First-principles data

non-crystalline InGaZnO4, O atom (of those within 4 Å) whose 1s level changes most at an O vacancy holding one H (charge -1; with two electrons trapped on metals)
functional: HSE06 on r2SCAN geometries
remark: such values missed their lab check; a learned potential made the glass; some sites may ionize in a larger cell; some sites aren't minima in HSE06; some sites include a lasting rearrangement of the glass; most sites are probably less stable than at charge +1
site-averaged magnitude of C_Q for ¹⁷O (47 sites): 4.07 MHz
unsigned ¹⁷O QCC (C_Q), min. over 47 sites: 1.78 MHz
maximum absolute nuclear quadrupole coupling constant C_Q of oxygen-17 among 47 sites: 6.53 MHz
1σ width of the distribution of oxygen-17 quadrupolar coupling (C_Q) magnitudes over 47 sites: 1.21 MHz
4-site mean of the magnitude of C_Q = eQV_zz/h for O-17 bound to 2 Ga and 1 Zn: 4.90 MHz
4-site mean of the magnitude of C_Q = eQV_zz/h for O-17 bound to 1 Ga and 2 Zn: 4.25 MHz